Computed values

Task: estimate the MS1 result for the (001) surface of Mg2GeSi2O8 (C2/m) (22.9 Å film).
Answer: electron affinity χ 3.63 eV

Q: What does DFT-r2SCAN give for Sc5Bi2Sb2Te (C2/m, #12)?
A: The average volume per atom is 26.2 Å3/atom.

Q: What does DFT (LDA) give for the (010) surface of Na2PtS2 (Immm) (9.9 Å film) (remark: doubtful: it includes the strain energy of another functional's geometry)?
A: The surface energy per unit area is 0.56 J m⁻².

Q: What does MACE-MPA-0+D3(BJ) (machine-learned potential) give for CdMg4ZnO6 (Cm, #8)?
A: The average volume per atom is 12.6 Å3/atom.

Task: estimate the HSEsol result for ordered Zr0.5Ti1.5Ge (I4mm, #107).
Answer: computed Eg 0.00 eV

Q: What does DFT-HSE06 give for a nitrogen dopant on an oxygen site (4-fold site) in BaTiAs2O8 (P-3, #147) (substitution level 1/24) (remark: doubtful: it includes the strain energy of another functional's geometry)?
A: The substitution energy E_sub is 5.21 eV.

Task: estimate the DFT-PBEsol result for a sheet of ZrSHCl (R3m) (2 layers) (remark: doubtful).
Answer: electron affinity χ 5.87 eV

Q: What does DFT-PBEsol give for SnPb2TeO4Br2 (Amm2, #38)?
A: The bulk modulus B0 is 50 GPa.

Task: estimate the DFT-PBEsol result for the (100) surface of LaPt2Zn2 (I4/mmm, #139) (4.0 Å thick film).
Answer: E_vac − EF 3.81 eV

Q: What does DFT-HSE06 give for Ta4V4Pd (Cm, #8)?
A: The N(E) within ~0.4 eV of EF is 0.672 states/eV per atom and the E_mix (ref. Ta8Pd and V8Pd, both I4/mmm) is 19.70 meV/atom.

Task: estimate the DD-RSH-CAM result for a neutral sulfur antisite on the tellurium site in Ge2TeS2 (Cc, #9) (30-atom simulation cell).
Answer: computed largest eigenvalue gap in the neighborhood of the Fermi level 2.686 eV and computed E_LUMO − E_HOMO 2.686 eV

Q: What does DFT-PBEsol give for the (010) surface of TiSi (Cmcm, #63) (14.0 Å thick film)?
A: The E_vac − EF is 3.56 eV.

Task: estimate the DFT-PBEsol result for a vanadium dopant on a silicon site in tetragonal FeSi2 (substitution level 1/16).
Answer: substitution energy E_sub 1.10 eV

Q: What does DFT-HSE06 give for LiBaAlF6 (P312, #149)?
A: The computed largest eigenvalue gap in the neighborhood of the Fermi level is 9.287 eV and the computed E_LUMO − E_HOMO is 9.287 eV.

Q: What does DFT-HSE06 give for the neutral rubidium vacancy in RbPd2F5 (Imma, #74) (32-atom simulation cell) (remark: doubtful: the run may have ended in a false, metastable or unconverged electronic or spin state)?
A: The N(E) within ~0.4 eV of EF is 0.251 states/eV per atom.

Q: What does HISS give for the neutral rhodium vacancy (site 1 of 3) in Sr2Rh4AgSn3 (P-4m2, #115) (30-atom simulation cell)?
A: The N(E) within ~0.4 eV of EF is 0.362 states/eV per atom.

Task: estimate the DFT-r2SCAN result for YPd2Si (Pnma, #62).
Answer: lattice parameter a 7.335 Å, unit cell dimension b 6.931 Å, c 5.514 Å, density ρ 7.814 g/cm^3, average nearest-neighbor distance 2.600 Å and shortest interatomic distance 2.479 Å

Q: What does r2SCAN+rVV10+SOC give for a vanadium dopant on a zirconium site in Zr3Mo3N4 (R32, #155) (substitution level 1/12)?
A: The N(E) within ~0.4 eV of EF is 0.509 states/eV per atom.

Q: What does DFT-r2SCAN give for the neutral nickel vacancy in Hf3Rh3Ni2B (P-62m, #189) (27 atoms per supercell, pure elements as reference)?
A: The formation energy is 1.61 eV.

Task: estimate the MACE-MPA-0 (machine-learned potential) result for neutral oxygen in an interstitial position in NaCuS (P6_3/mmc, #194) (24 atoms per supercell, pure elements as reference).
Answer: formation energy -0.79 eV

Task: estimate the rev-vdW-DF2 result for ZrSn3Te8 (P2/m, #10).
Answer: density ρ 6.423 g/cm^3, average nearest-neighbor distance 2.952 Å, lattice parameter a 9.452 Å, unit cell dimension b 4.136 Å, c 9.935 Å and cell angle beta (conventional cell) 102.2 °

Q: What does DFT-PBEsol give for a manganese dopant on an indium site in InN (6.25% Mn doping)?
A: The total spin moment ms of the cell is 3.926 μ_B and the largest local magnetic moment (spin contribution) is 2.963 μ_B.

Q: What does DFT-HSE06 give for a neutral iridium antisite on the zirconium site in Zr4MoIr3 (I4/mmm, #139) (32-atom simulation cell)?
A: The N(E) within ~0.4 eV of EF is 0.397 states/eV per atom.

Task: estimate the SevenNet-l3i5 (machine-learned potential) result for GaNbO4 (I4_1md, #109).
Answer: Voigt–Reuss–Hill shear modulus 77.86 GPa, E_Hill 205.9 GPa, C11 349.0 GPa, C12 54.12 GPa, C13 150.1 GPa and C33 347.3 GPa